Simulation summary

At the r2SCAN+rVV10 level, NaInSb [P-3m1, no. 164] shows a net magnetic moment μ of 0.0 Bohr magnetons per atom.
At the r2SCAN+D4 level, ZnSiSb2 [R3m, no. 160] shows a net magnetic moment μ of 0.0 Bohr magnetons per atom.